Compound; Case; Theory; Remark; Lower bound on log10(r_uptake on Cu(111) / r_uptake on Ta2O5) at 150 °C; Upper limit of log10(R_Cu(111)/R_Ta2O5) for uptake at 150 °C
bare Cu(111) surface relative to amorphous Ta2O5 with 4.7 OH nm⁻²; "initial uptake of HfCl4 after the inhibitor ethanol (100 Pa; a layer with a one-molecule gap in each cell wherever it stays), precursor partial pressure 10 Pa"; transition-state theory on r2SCAN+rVV10 (no better than guessing on published processes); "this method missed its lab check on sticking probabilities; first steps on ideal surfaces, not a film's selectivity; one patch of a glass that a learned potential made; the limits are for a further step that takes 1 s or no time; the slab has a lower form; this approach missed its lab check on selectivity; uptake on Ta2O5 may be too low"; -3.0; 0.0